r2SCAN+rVV10 gives a Ru (0001) coating on Ti-terminated PbTiO₃ (100) (remark: this method failed a lab check: a work of adhesion's change between two substrates) an ideal work of separation (W_sep) of 2.05 J m-2, a min(W_sep, 2γ_metal) of 2.05 J m-2 and a wetting angle θ of 112 degrees.

r2SCAN+rVV10 predicts that the MnO₂ (100)/t-HfO₂ (100) interface has a separation work of 1.67 J m-2, a shortest distance across the interface of 1.77 Å and an interfacial dipole energy of 1.85 eV.

r2SCAN+rVV10 with HSE06 band edges gives a film of Nb₂AlC (0001) on GaF₃ (0001), lattice match 2 (remark: this method failed a lab check: a barrier's change between two metals on one substrate) an n-type Schottky barrier height of 1.27 eV and a p-type Schottky barrier height of 6.49 eV.

r2SCAN+rVV10 gives the NaCl (100)/LaRhO₃ (001) interface, lattice match 3 a separation work of 0.612 J m-2, a shortest distance across the interface of 2.32 Å and an interfacial dipole energy of -0.387 eV.

r2SCAN+rVV10 with HSE06 band edges gives a film of Ru₅Si₃ (010) on InF₃ (101̄4) (remark: this method failed a lab check: a barrier's change between two metals on one substrate) an n-type Schottky barrier height of 0.527 eV and a p-type Schottky barrier height of 5.91 eV.

r2SCAN+rVV10 gives Fm-3m Al(111) on P63/mmc Li3P(0001) a shortest distance across the interface of 2.48 Å and an interfacial dipole energy of 1.84 eV.

r2SCAN+rVV10 gives I4/mmm In(101) on Fm-3m AgCl(100) (remark: this method failed a lab check: work of separation) a separation work of 0.716 J m-2.

r²SCAN predicts that orthorhombic PbCa₂O₄ (Pbam, No. 55) has a density of 6.04 g/cc, an energy relative to competing phases of -41 meV atom⁻¹ and a crystal binding energy relative to isolated atoms of 4.98 eV/atom.

r²SCAN gives hexagonal Pt₂Si an epitaxial strain on ZnO(0001) at the optimal symmetry-conserving lattice match of 0.00 %, a minimum matching area on ZnO(0001) within 2% lattice mismatch of 36 Å², an epitaxial strain on ZnO(0001) (best simple symmetry-preserving lattice match) of 0.00 % and an epitaxial strain on ZnO(0001) (best simple match) of 0.00 %.

r²SCAN predicts that orthorhombic ZrSi₃ (Cmcm, No. 63) has a first-step mass gain due to Al uptake of 46.1 %.

r2SCAN+rVV10 gives the ZrRh₃ (110)/ScAl₃N₄ (010) [wurtzite (11-20)] interface (remark: this method failed a lab check: work of separation) a separation work of 2.44 J m-2.

r²SCAN predicts that hexagonal Mn₃W₂Ge (P6₃/mmc, No. 194) has a magnetic moment of 0.00 Bohr magnetons per atom.

r2SCAN+rVV10 with HSE06 band edges predicts that R-3c AlF3(10-14) on R-3c RhF3(10-14) has a valence band lineup (AlF₃ measured from RhF₃) of -2.91 eV and a conduction band lineup (AlF₃ measured from RhF₃) of 4.63 eV.

r2SCAN+rVV10 with HSE06 band edges gives the KI (100)/K₃As (0001) heterointerface a valence band lineup (KI measured from K₃As) of -3.03 eV and a conduction band lineup (KI measured from K₃As) of 0.947 eV.

r2SCAN+rVV10 with HSE06 band edges predicts that Fm-3m PbS(100) on P21/c NdSe2(100) (remark: 4f levels left out) has a valence band lineup (PbS measured from NdSe₂) of -0.148 eV and a conduction band lineup (PbS measured from NdSe₂) of -0.149 eV.

r2SCAN+rVV10 predicts that the NbAu₂ (112̄0)/cubic CuI (100) interface, lattice match 2 has a shortest distance across the interface of 2.53 Å and an interfacial dipole energy of -0.184 eV.

HSE gives monoclinic In₃CdGeN₅ (P2₁, No. 4) a minimum vertical separation between the two lowest conduction bands near the CBM (HSE06) of 1.72 eV and a minimum vertical separation between the two lowest conduction bands near the CBM (HSE06, up to 5 eV) of 1.72 eV.

r2SCAN+rVV10 gives a W (110) coating on Al-terminated Ti₃AlC₂ (0001) an ideal work of separation (W_sep) of 4.32 J m-2, a min(W_sep, 2γ_metal) of 4.32 J m-2, a wetting angle θ of 84.0 degrees and an interfacial distance of 2.20 Å.

a dielectric-dependent hybrid with spin–orbit coupling gives the β-Ga₂O₃/β-(AlₓIn₁₋ₓ)₂O₃ (x = 0.75) heterojunction on β-Ga₂O₃(2̄01) (remark: this method failed a lab check: barrier for holes) a valence band lineup (β-Ga₂O₃ measured from β-Al₁.₅In₀.₅O₃) of 0.0474 eV.

r2SCAN+rVV10 predicts that the B₂O₃ (011̄1)/rhombohedral MoS₂ (0001) interface has a separation work of 0.252 J m-2, a shortest distance across the interface of 2.95 Å and an interfacial dipole energy of -0.0574 eV.

HSE06 with spin–orbit coupling gives the GaAs₁₋ₓSbₓ (x = 0.5)/In₀.₁₈₇₅Al₀.₈₁₂₅As₀.₆₈₇₅Sb₀.₃₁₂₅ heterojunction on InP(001) a conduction band lineup (In₀.₁₈₇₅Al₀.₈₁₂₅As₀.₆₈₇₅Sb₀.₃₁₂₅ measured from GaAs₀.₅Sb₀.₅) of 0.430 eV, a valence band lineup (GaAs₀.₅Sb₀.₅ measured from In₀.₁₈₇₅Al₀.₈₁₂₅As₀.₆₈₇₅Sb₀.₃₁₂₅) of 0.450 eV, a computed energy gap of GaAs₀.₅Sb₀.₅ of 0.741 eV and a computed energy gap of In₀.₁₈₇₅Al₀.₈₁₂₅As₀.₆₈₇₅Sb₀.₃₁₂₅ of 1.62 eV.

r2SCAN+rVV10 gives the IrO₂ (100)/t-ZrO₂ (100) interface (remark: this method failed a lab check: work of separation) a separation work of 2.16 J m-2.

r2SCAN+rVV10 gives the Pb (111)/MgO (100) interface a shortest distance across the interface of 3.12 Å and an interfacial dipole energy of 0.748 eV.

r2SCAN+rVV10 with HSE06 band edges gives the CsF (110)/InGaZnO₄ (112̄0) heterointerface a valence band lineup (CsF measured from InGaZnO₄) of -1.16 eV and a conduction band lineup (CsF measured from InGaZnO₄) of 3.20 eV.